Computed values

## a-SiO2 (4.1 OH/nm²), reaction [C6H4N3]* + Mo(CO)6 → [C6H4N3]Mo(CO)5* + CO at a full inhibitor layer of benzotriazole (bound by benzotriazole + OH* → C6H4N3* + H2O; 2.1 per nm²), less one molecule per cell,, 1.45 nm² surface unit cell, gas-phase pressure of 10 Pa
transition-state theory on rev-vdW-DF2//r²SCAN+rVV10 results
remark: not checked against measurements; from a constrained structure, not a true saddle; one patch of a glass that a learned potential made; the reference layer relaxed to a lower form; the slab has a lower form; with estimated vibrations
log10 of the net rate per site in s⁻¹ at 150 °C, ignoring competing reactions: -12.0
log10 of the net rate per site in s⁻¹ at 250 °C, ignoring competing reactions: -9.7
log10 of the net rate per site in s⁻¹ at 350 °C, ignoring competing reactions: -8.0

## non-crystalline Si3N4 with 4.3 surface NH2 and 4.3 surface NH per square nanometer, reaction [C5H7O2]* + RuO4 → [C5H7O2]O2RuO2* at a full inhibitor layer of acetylacetone (enol) (bound by Hacac + NH2* → C5H7O2* + NH3; 3.4 per nm²), 1.16 nm² surface unit cell, gas-phase pressure of 10 Pa
transition-state theory on r²SCAN+rVV10 results
remark: not checked against measurements; its edge-sharing tetrahedra may be unusually reactive; one patch of a glass that a learned potential made; the product can fall back, so it assumes a further step that takes 1 s; the slab has a lower form; with estimated vibrations
log10 of the net rate per site in s⁻¹ at 150 °C, ignoring competing reactions: 3.3
log10 of the net rate per site in s⁻¹ at 250 °C, ignoring competing reactions: 2.8
log10 of the net rate per site in s⁻¹ at 350 °C, ignoring competing reactions: 1.8